DFT results

crystal & symmetry & system & theory & remark & result \\
\hline
molybdenum mononitride (MoN) & P6$_3$/mmc, #194 & - & HSE12s & without LO-TO splitting & highest phonon wavenumber at q = 0 (without LO–TO splitting) 658 1/cm \\
AlNi$_2$Ru$_3$ & P3m1, #156 & - & DFT-HSE06 & - & lowest zone-center optical phonon frequency (negative if imaginary) 83.32 1/cm \\
KMgO$_2$Rb & I4mm, #107 & - & MACE-MPA-0 (machine-learned potential) & - & lowest zone-center optical phonon frequency (negative if imaginary) -31.70 1/cm \\
Ge$_2$S$_2$Se$_4$Sn & P3m1, #156 & - & r2SCAN+D3(BJ) & - & crystal density 5.182 g/cc; mean nearest-neighbour (NN) spacing 2.552 angstrom; unit-cell parameter a 3.616 angstrom; c 18.23 angstrom; average of the 6 shortest interatomic distances from the Ge site 2.539 angstrom \\
SbSeY & I4/mmm, #139 & - & SevenNet-0 (machine-learned potential) & - & G$_{VRH}$ 21.29 GPa; E$_{VRH}$ 57.23 GPa; elastic stiffness constant C$_{11}$ 101.1 GPa; elastic stiffness constant C$_{12}$ 64.00 GPa; elastic stiffness constant C$_{13}$ 32.09 GPa; elastic stiffness constant C$_{33}$ 96.43 GPa \\
LiYSe2 & P4/mmm & - & DFT-HSE06 & - & calculated lowest direct bandgap 1.042 eV \\
Au$_4$LaZn & F$\bar{4}$3m, #216 & at the lattice parameters of LaPt$_4$Zn & N12 & - & electronic density of states near the Fermi level (within about 0.2 eV) 0.508 states/eV per atom \\
AlAsGa$_3$Sb$_3$ & P3m1, #156 & - & DFT-PBEsol & - & lowest zone-center optical phonon frequency (negative if imaginary) 36.54 1/cm \\